At the DFT-LDA level, the (11-20) surface of NaCrSe2 in R3m (9.3 Å film) shows a work function of 4.3 eV.
At the HSE06 hybrid DFT level, a (10-10) slab of Cu11Al in P-62m, No. 189 (slab thickness = 11.4 Å) shows a work function of 4.3 eV.
According to DFT-LDA, the (001) surface of Ni5GeAs2 in Immm (5.6 Å film) has a work function of 5.1 eV.
At the OFR2 level, a (010) slab of Li2PtO3 in C2/m, No. 12 (slab thickness = 13.5 Å) shows a work function of 5.1 eV.
At the DFT (PBEsol) level, a (10-10) slab of FePt3 in P63/mmc, No. 194 (slab thickness = 9.5 Å) shows a work function of 5.5 eV.
According to r2SCAN meta-GGA, the (100) surface of ErCo2Si2 in I4/mmm (3.8 Å film) (remark: doubtful) has a work function of 4.2 eV.
According to r2SCAN meta-GGA, a (10-11) slab of RhPt (approximately 9 Å thick, {533} in cubic notation) has a work function of 5.4 eV.
According to PBEsol+SOC, a (10-11) slab of Co7Pt6 in R-3m, No. 166 (slab thickness = 4.0 Å) has a work function of 5.1 eV.
At the r2SCAN+SOC level, a (100) slab of BaAg3In in I4mm, No. 107 (slab thickness = 10.0 Å) shows a work function of 3.4 eV.
According to r2SCAN+SOC, the (10-10) surface of Y6AlTe2 in P-62m (21.3 Å film) has a work function of 3.1 eV.
At the DFT (PBEsol) level, a (100) slab of MnCr2TeO8 in Cmmm, No. 65 (slab thickness = 9.5 Å) (remark: not the ground state) shows a work function of 5.4 eV.
According to rev-vdW-DF2, a (11-20) slab of Hf4SbAsP2 in P-6m2, No. 187 (slab thickness = 5.6 Å) has a work function of 4.3 eV.